Relaxed structures from a DFT study of a free-standing (111) film of 6 cation layers cut from polar orthorhombic (Pca21) Hf0.5Zr0.5O2; polar axis c, Hf and Zr in alternate planes, 1×2 cell, with 2 × (OH⁻ added on the positive face and H⁺ added on the negative face), doped with 1 Si for Hf per 91 Å² cell

They can include metastable forms, forms that only their symmetry keeps from distorting, and reference structures, such as a clean host or a free molecule. Many lattices were held, and may come from another functional. Learned potentials proposed many of the starting structures, and made any amorphous part.

A film (4 H, 23 Hf, 98 O, 1 Si and 24 Zr atoms), relaxed in r2SCAN+rVV10:
150
Lattice="7.1419 0 0 7.0829 12.7104 0 0 0 32.7" pbc="T T F"
H 5.809 5.27 7.017
O 8.769 11.353 7.563
O 6.377 0.347 7.69
H 0.811 1.219 7.726
O 5.748 4.594 7.704
O 1.432 1.938 7.948
O 4.363 6.816 7.904
O 8.815 5.743 7.99
O 7.123 8.982 8.275
O 3.843 2.777 8.441
O 12.198 10.505 8.533
Zr 6.998 11.351 8.543
Zr 3.661 5.055 8.702
Zr 5.191 8.354 8.786
Hf 8.644 7.682 8.92
O 10.169 9.025 8.886
Hf 10.182 11.08 8.875
Hf 5.41 1.484 9.014
Zr 7.346 4.694 9.093
Si 2.484 2.044 9.181
O 3.483 0.458 9.29
O 6.909 6.647 9.55
O 6.49 2.951 9.742
O 2.084 3.684 9.758
O 8.467 11.206 10.08
O 9.807 6.491 10.17
O 13.299 12.707 10.201
O 4.818 5.098 10.304
O 1.78 1.459 10.701
O 5.171 8.081 10.805
O 8.127 8.478 10.837
O 4.428 2.124 10.992
O 10.831 10.928 11.07
O 7.38 4.75 11.263
Zr 3.548 0.403 11.654
Zr 5.446 3.724 11.702
Zr 7.029 6.854 11.688
Zr 8.919 10.034 11.801
Hf 7.23 0.178 11.927
Hf 8.862 3.319 11.873
Hf 10.736 6.51 11.939
Hf 12.3 9.756 12.062
O 6.851 10.82 12.089
O 3.267 4.519 12.288
O 7.051 2.215 12.414
O 10.512 8.597 12.509
O 9.046 12.089 12.638
O 5.499 5.788 12.694
O 5.203 0.14 12.773
O 8.703 6.622 12.804
O 2.759 1.923 13.07
O 6.324 8.37 13.096
O 5.194 3.359 13.814
O 8.125 4.042 13.787
O 8.687 9.746 13.881
O 11.621 10.427 13.861
O 0.146 0.239 14.163
O 10.809 6.61 14.213
Zr 7.054 2.413 14.579
Zr 8.935 5.662 14.683
Zr 10.544 8.736 14.655
Hf 5.24 5.303 14.779
Hf 8.794 11.676 14.819
Zr 12.505 12.058 14.753
Hf 3.595 2.212 14.888
O 3.382 0.107 14.972
O 6.905 6.468 14.98
Hf 7.126 8.557 14.95
O 3.394 4.247 15.405
O 6.907 10.62 15.428
O 5.471 1.375 15.578
O 8.985 7.728 15.613
O 1.599 2.172 15.711
O 5.127 8.539 15.729
O 6.395 3.981 15.975
O 9.902 10.344 16.021
O 4.611 6.028 16.73
O 8.135 12.395 16.728
O 8.721 5.388 16.807
O 12.25 11.756 16.835
O 3.677 2.244 17.131
O 7.207 8.602 17.16
Zr 3.453 4.42 17.548
Zr 6.987 10.781 17.578
Hf 5.244 0.972 17.744
Zr 1.794 1.334 17.66
Hf 8.784 7.305 17.743
Zr 5.323 7.675 17.669
Hf 7.142 4.213 17.839
O 6.923 2.11 17.882
O 10.458 8.463 17.887
Hf 10.68 10.571 17.871
O 6.931 6.26 18.371
O 10.463 12.623 18.375
O 9.002 3.398 18.533
O 12.536 9.756 18.549
O 5.152 4.151 18.647
O 8.687 10.519 18.666
O 9.991 6.014 18.915
O 13.527 12.376 18.924
O 4.639 1.659 19.678
O 8.185 8.008 19.682
O 1.602 1.079 19.788
O 5.145 7.43 19.79
O 7.214 4.262 20.086
O 10.751 10.618 20.098
Zr 3.452 0.089 20.497
Zr 6.998 6.438 20.493
Zr 5.349 3.315 20.61
Zr 8.886 9.665 20.618
Hf 8.777 3.006 20.73
Hf 12.318 9.359 20.738
O 3.335 4.124 20.819
Hf 3.562 6.252 20.786
O 6.874 10.481 20.825
Hf 7.105 12.611 20.79
O 6.933 1.916 21.334
O 10.476 8.268 21.336
O 5.4 5.416 21.464
O 8.94 11.773 21.469
O 8.723 6.114 21.572
O 12.262 12.473 21.575
O 2.897 1.677 21.882
O 6.441 8.031 21.882
O 8.142 3.701 22.647
O 5.151 3.121 22.707
O 8.693 9.476 22.711
O 11.683 10.055 22.651
O 3.646 6.317 23.048
O 7.187 12.674 23.051
Hf 5.131 4.952 23.54
Zr 8.87 5.436 23.506
Hf 8.672 11.308 23.544
Zr 12.41 11.793 23.507
Zr 7.019 2.07 23.553
Zr 10.561 8.423 23.555
Hf 3.435 1.951 23.773
O 6.832 6.055 23.822
Hf 6.977 8.304 23.775
O 10.373 12.412 23.825
O 5.282 1.09 24.321
O 3.291 4.088 24.255
O 8.824 7.442 24.321
O 6.831 10.444 24.256
O 1.579 1.782 24.537
O 5.121 8.134 24.537
O 6.245 3.655 24.898
O 9.786 10.01 24.899
H 6.713 3.95 25.681
H 10.255 10.305 25.683

A film (4 H, 23 Hf, 98 O, 1 Si and 24 Zr atoms), relaxed in r2SCAN+rVV10:
150
Lattice="7.1419 0 0 7.0829 12.7104 0 0 0 32.7" pbc="T T F"
H 8.224 5.334 7.017
H 12.199 12.297 7.177
O 9.45 6.77 7.619
O 8.156 4.609 7.659
O 12.351 11.492 7.688
O 0.949 0.316 8.031
O 5.104 6.03 8.026
O 7.043 8.968 8.023
O 4.149 1.861 8.225
O 9.07 10.365 8.501
O 10.869 8.797 8.733
Zr 3.077 5.303 8.764
Zr 5.545 7.956 8.845
Hf 8.846 8.211 8.816
Zr 7.221 11.294 8.757
Zr 2.167 1.587 8.922
Hf 6.539 4.823 8.995
Hf 10.953 10.866 9.122
O 6.44 2.794 9.174
Si 5.259 1.704 9.425
O 7.198 6.713 9.489
O 3.278 0.025 9.661
O 2.189 3.602 9.701
O 12.765 10.136 9.904
O 6.009 0.323 9.962
O 4.756 4.809 10.115
O 9.793 6.622 10.175
O 7.993 11.537 10.553
O 4.423 2.133 10.821
O 8.096 8.635 10.793
O 1.557 1.401 10.889
O 5.197 7.706 10.906
O 7.191 4.665 11.07
O 10.644 10.803 11.203
Zr 7.102 6.825 11.647
Zr 3.367 0.377 11.728
Hf 8.78 3.345 11.763
Zr 5.317 3.75 11.819
Hf 7.091 0.171 11.882
Hf 12.323 9.655 11.935
Zr 8.76 10.114 11.937
Hf 10.773 6.564 12
O 3.245 4.537 12.195
O 6.906 2.29 12.369
O 10.517 8.578 12.518
O 6.674 10.91 12.49
O 5.094 0.221 12.725
O 5.511 5.748 12.683
O 8.713 6.604 12.783
O 8.99 12.115 12.787
O 2.77 2.029 13.022
O 6.409 8.351 13.043
O 8.075 4.085 13.72
O 11.564 10.426 13.82
O 5.122 3.401 13.875
O 8.672 9.745 13.947
O 7.231 0.319 14.146
O 10.799 6.608 14.203
Zr 7.013 2.435 14.555
Zr 8.908 5.658 14.7
Zr 10.545 8.779 14.653
Zr 12.475 12.034 14.669
Hf 5.228 5.332 14.824
Hf 3.552 2.226 14.895
Hf 7.114 8.575 14.947
Hf 8.744 11.719 14.863
O 3.345 0.143 14.975
O 6.892 6.485 14.976
O 3.346 4.276 15.423
O 6.884 10.641 15.444
O 5.432 1.402 15.566
O 8.971 7.735 15.604
O 1.56 2.204 15.694
O 5.122 8.541 15.715
O 6.387 4.009 15.981
O 9.884 10.379 16.027
O 4.589 6.051 16.739
O 8.085 12.442 16.743
O 8.69 5.414 16.818
O 12.223 11.774 16.801
O 3.642 2.276 17.133
O 7.188 8.624 17.159
Zr 3.421 4.446 17.563
Zr 6.951 10.809 17.579
Hf 5.215 0.987 17.709
Zr 1.761 1.373 17.662
Hf 8.763 7.335 17.741
Zr 5.307 7.705 17.676
O 6.89 2.138 17.885
Hf 7.113 4.238 17.852
O 10.44 8.488 17.876
Hf 10.661 10.604 17.867
O 6.903 6.288 18.376
O 10.437 12.652 18.361
O 8.97 3.425 18.54
O 12.512 9.777 18.546
O 5.125 4.181 18.65
O 8.661 10.549 18.662
O 9.965 6.043 18.919
O 13.479 12.399 18.92
O 4.61 1.686 19.669
O 8.161 8.036 19.683
O 1.572 1.104 19.783
O 5.119 7.457 19.792
O 7.186 4.288 20.093
O 10.729 10.647 20.095
Zr 3.429 0.117 20.486
Zr 6.972 6.465 20.498
Zr 5.319 3.334 20.608
Zr 8.861 9.696 20.614
Hf 8.749 3.031 20.737
Hf 12.292 9.386 20.741
O 3.306 4.151 20.818
Hf 3.536 6.279 20.79
O 6.847 10.508 20.821
Hf 7.073 12.637 20.783
O 6.906 1.94 21.334
O 10.45 8.296 21.337
O 5.372 5.443 21.466
O 8.914 11.802 21.464
O 8.696 6.14 21.576
O 12.233 12.501 21.573
O 2.871 1.703 21.879
O 6.414 8.059 21.884
O 8.116 3.726 22.65
O 5.123 3.147 22.707
O 8.666 9.504 22.709
O 11.656 10.083 22.651
O 7.157 12.7 23.046
O 3.618 6.344 23.051
Hf 5.103 4.978 23.541
Zr 8.842 5.463 23.509
Hf 8.644 11.338 23.539
Zr 12.383 11.821 23.506
Zr 6.99 2.095 23.553
Zr 10.531 8.452 23.556
Hf 3.407 1.976 23.772
O 6.804 6.082 23.824
Hf 6.949 8.334 23.776
O 10.345 12.44 23.824
O 5.254 1.116 24.321
O 3.263 4.114 24.257
O 8.796 7.471 24.322
O 6.804 10.472 24.255
O 1.551 1.806 24.535
O 5.093 8.164 24.538
O 6.217 3.681 24.898
O 9.757 10.039 24.898
H 6.684 3.974 25.683
H 10.225 10.334 25.681

A film (4 H, 23 Hf, 98 O, 1 Si and 24 Zr atoms), relaxed in r2SCAN+rVV10:
150
Lattice="7.1419 0 0 7.0829 12.7104 0 0 0 33.1" pbc="T T F"
H 7.673 5.031 6.987
H 12.213 12.325 7.621
O 7.503 4.409 7.698
O 9.331 6.634 8.102
O 12.355 11.513 8.122
O 0.937 0.336 8.466
O 5.085 6.104 8.477
O 7.059 8.978 8.451
O 4.172 1.895 8.664
O 9.066 10.372 8.935
O 10.862 8.791 9.089
Zr 3.18 5.358 9.237
Hf 8.844 8.192 9.246
Zr 7.224 11.295 9.185
Zr 2.168 1.609 9.324
Zr 5.556 7.993 9.297
Hf 6.564 4.84 9.389
Hf 10.944 10.873 9.54
O 6.402 2.839 9.824
Si 5.229 1.725 9.903
O 2.099 3.701 9.947
O 7.208 6.715 9.93
O 3.272 0.037 10.069
O 12.754 10.137 10.323
O 5.975 0.34 10.427
O 4.793 4.867 10.564
O 9.831 6.694 10.622
O 7.987 11.562 10.979
O 8.089 8.657 11.208
O 1.564 1.45 11.285
O 4.337 2.164 11.266
O 5.205 7.729 11.351
O 7.241 4.701 11.542
O 10.635 10.811 11.62
Zr 3.354 0.391 12.147
Zr 7.108 6.832 12.082
Hf 8.78 3.373 12.186
Zr 5.358 3.76 12.22
Hf 7.081 0.188 12.31
Hf 10.786 6.583 12.443
Hf 12.318 9.67 12.37
Zr 8.753 10.127 12.365
O 3.243 4.55 12.574
O 6.913 2.297 12.8
O 6.668 10.927 12.912
O 10.516 8.597 12.955
O 5.515 5.753 13.116
O 5.081 0.239 13.153
O 8.721 6.63 13.223
O 8.981 12.131 13.21
O 2.736 2.036 13.461
O 6.409 8.37 13.479
O 8.092 4.092 14.144
O 5.122 3.411 14.283
O 11.561 10.443 14.251
O 8.669 9.763 14.375
O 7.224 0.329 14.575
O 10.803 6.617 14.636
Zr 7.015 2.444 14.981
Zr 8.905 5.674 15.129
Zr 10.543 8.794 15.088
Zr 12.469 12.051 15.101
Hf 5.23 5.336 15.248
Hf 3.547 2.239 15.314
Hf 8.739 11.734 15.292
O 3.341 0.155 15.406
O 6.892 6.496 15.404
Hf 7.112 8.589 15.38
O 3.349 4.287 15.846
O 6.881 10.654 15.874
O 5.43 1.418 15.992
O 8.97 7.749 16.036
O 1.557 2.217 16.126
O 5.12 8.555 16.147
O 6.392 4.018 16.403
O 9.881 10.393 16.458
O 8.69 5.426 17.246
O 4.593 6.06 17.167
O 12.22 11.789 17.231
O 8.082 12.454 17.173
O 3.64 2.289 17.56
O 7.185 8.636 17.592
Zr 3.421 4.457 17.987
Zr 6.948 10.823 18.01
Hf 5.212 1.002 18.137
Zr 1.761 1.386 18.091
Zr 5.304 7.715 18.108
Hf 8.762 7.347 18.173
O 6.888 2.151 18.314
Hf 7.111 4.249 18.281
O 10.439 8.501 18.306
Hf 10.658 10.618 18.298
O 6.903 6.299 18.808
O 10.435 12.666 18.792
O 8.969 3.439 18.968
O 12.509 9.79 18.976
O 5.123 4.191 19.078
O 8.659 10.562 19.093
O 9.967 6.055 19.347
O 13.476 12.413 19.351
O 4.608 1.699 20.099
O 8.161 8.048 20.115
O 1.57 1.117 20.213
O 5.119 7.471 20.223
O 7.184 4.3 20.523
O 10.726 10.659 20.525
Zr 3.428 0.131 20.918
Zr 6.971 6.477 20.93
Zr 5.316 3.347 21.038
Zr 8.858 9.708 21.045
Hf 8.747 3.044 21.167
O 3.305 4.164 21.249
Hf 3.534 6.292 21.22
Hf 12.29 9.399 21.173
Hf 7.072 12.651 21.213
O 6.845 10.521 21.253
O 6.904 1.953 21.765
O 10.449 8.309 21.769
O 5.37 5.456 21.896
O 8.912 11.815 21.895
O 8.696 6.152 22.006
O 12.232 12.514 22.004
O 2.87 1.716 22.31
O 6.413 8.072 22.315
O 5.123 3.159 23.138
O 8.115 3.739 23.08
O 8.665 9.517 23.14
O 11.655 10.096 23.082
O 0.074 0.003 23.477
O 3.617 6.357 23.483
Zr 8.842 5.475 23.94
Zr 12.382 11.834 23.937
Zr 6.989 2.108 23.985
Hf 5.103 4.991 23.971
Zr 10.531 8.464 23.988
Hf 8.644 11.351 23.97
Hf 3.406 1.989 24.203
Hf 6.948 8.347 24.208
O 6.804 6.095 24.253
O 10.345 12.453 24.254
O 3.262 4.127 24.687
O 6.804 10.485 24.686
O 5.254 1.129 24.754
O 8.795 7.484 24.755
O 1.55 1.819 24.967
O 5.093 8.177 24.97
O 6.216 3.695 25.329
O 9.756 10.052 25.33
H 6.683 3.989 26.113
H 10.224 10.349 26.113

A film (4 H, 23 Hf, 98 O, 1 Si and 24 Zr atoms), relaxed in r2SCAN+rVV10:
150
Lattice="7.1419 0 0 7.0829 12.7104 0 0 0 32.6" pbc="T T F"
H 8.727 6.281 7.023
H 12.143 12.333 7.106
O 9.416 6.883 7.369
O 12.312 11.518 7.595
O 8.317 4.706 7.814
O 0.941 0.335 7.936
O 5.085 6.035 7.907
O 7.001 8.974 7.916
O 4.157 1.866 8.137
O 9.023 10.381 8.439
O 10.815 8.789 8.615
Zr 3.076 5.226 8.704
Zr 5.496 7.933 8.724
Zr 7.178 11.355 8.676
Zr 2.177 1.597 8.839
Hf 6.628 4.836 8.828
Hf 8.775 8.29 8.751
Hf 10.93 10.865 9.03
O 6.452 2.806 9.068
Si 5.277 1.717 9.329
O 7.175 6.767 9.383
O 3.279 0.028 9.564
O 2.326 3.541 9.707
O 6.025 0.324 9.848
O 12.733 10.148 9.804
O 4.755 4.822 10.023
O 9.778 6.622 10.019
O 7.978 11.546 10.467
O 4.468 2.116 10.743
O 8.097 8.658 10.694
O 1.556 1.389 10.803
O 5.178 7.715 10.794
O 7.229 4.677 10.939
O 10.631 10.813 11.11
Zr 7.091 6.823 11.532
Zr 3.372 0.381 11.634
Hf 8.795 3.341 11.689
Zr 5.34 3.768 11.695
Hf 7.096 0.181 11.799
Hf 12.316 9.66 11.835
Hf 10.767 6.565 11.874
Zr 8.755 10.132 11.857
O 3.252 4.553 12.125
O 6.92 2.299 12.277
O 10.512 8.583 12.412
O 6.67 10.914 12.4
O 5.098 0.22 12.63
O 5.521 5.759 12.569
O 8.713 6.612 12.659
O 8.991 12.12 12.698
O 2.779 2.028 12.93
O 6.41 8.357 12.932
O 8.071 4.097 13.628
O 11.559 10.431 13.719
O 5.13 3.408 13.764
O 8.672 9.751 13.855
O 7.233 0.325 14.051
O 10.807 6.618 14.087
Zr 7.012 2.443 14.46
Zr 10.548 8.78 14.55
Zr 8.918 5.669 14.586
Zr 12.478 12.035 14.572
Hf 5.231 5.337 14.71
Hf 3.563 2.235 14.799
Hf 7.112 8.577 14.841
Hf 8.748 11.727 14.774
O 3.349 0.149 14.882
O 6.896 6.489 14.865
O 3.352 4.284 15.315
O 6.885 10.645 15.345
O 5.436 1.406 15.468
O 8.973 7.738 15.497
O 1.565 2.212 15.595
O 5.125 8.547 15.612
O 6.379 4.014 15.882
O 9.887 10.384 15.929
O 4.591 6.059 16.629
O 8.084 12.448 16.647
O 8.692 5.418 16.707
O 12.226 11.778 16.703
O 3.649 2.284 17.033
O 7.19 8.627 17.053
Zr 3.425 4.454 17.455
Zr 6.953 10.812 17.478
Hf 5.219 0.992 17.61
Zr 1.767 1.382 17.56
Hf 8.766 7.338 17.635
Zr 5.308 7.708 17.574
Hf 7.116 4.244 17.748
O 6.893 2.144 17.784
O 10.443 8.492 17.771
Hf 10.664 10.609 17.768
O 6.907 6.292 18.271
O 10.44 12.658 18.26
O 8.975 3.432 18.436
O 12.515 9.779 18.444
O 5.126 4.191 18.549
O 8.663 10.554 18.561
O 9.967 6.047 18.814
O 13.48 12.403 18.822
O 4.613 1.692 19.567
O 8.164 8.041 19.578
O 1.575 1.109 19.681
O 5.122 7.461 19.689
O 7.189 4.293 19.989
O 10.731 10.651 19.992
Zr 3.431 0.123 20.385
Zr 6.975 6.47 20.393
Zr 5.321 3.34 20.504
Zr 8.863 9.699 20.512
Hf 8.751 3.036 20.633
Hf 12.294 9.39 20.64
O 3.309 4.156 20.718
Hf 3.539 6.283 20.687
O 6.85 10.512 20.721
Hf 7.077 12.642 20.683
O 6.909 1.945 21.231
O 10.453 8.3 21.234
O 5.376 5.448 21.363
O 8.917 11.806 21.362
O 8.699 6.145 21.472
O 12.236 12.506 21.472
O 2.873 1.708 21.777
O 6.418 8.063 21.781
O 8.117 3.732 22.546
O 11.658 10.087 22.549
O 5.127 3.151 22.603
O 8.67 9.507 22.607
O 3.622 6.348 22.949
O 7.161 12.705 22.945
Zr 6.993 2.1 23.45
Hf 5.107 4.982 23.437
Zr 8.845 5.467 23.406
Hf 8.648 11.341 23.437
Zr 12.386 11.826 23.404
Zr 10.535 8.455 23.454
Hf 3.41 1.981 23.67
O 6.808 6.086 23.723
Hf 6.953 8.337 23.674
O 10.348 12.443 23.725
O 5.258 1.121 24.219
O 3.266 4.118 24.152
O 8.799 7.475 24.22
O 6.808 10.476 24.151
O 1.554 1.812 24.433
O 5.097 8.168 24.436
O 6.219 3.685 24.795
O 9.759 10.042 24.796
H 6.688 3.982 25.577
H 10.229 10.34 25.577
